DFT results

RuAl in Pm-3m, F at a vacancy of Ru near Ru on Al's site by RPBE (remark: not checked against measurements; it's magnetic in only some functionals) → formation energy relative to that of F on Al's site -1.58 eV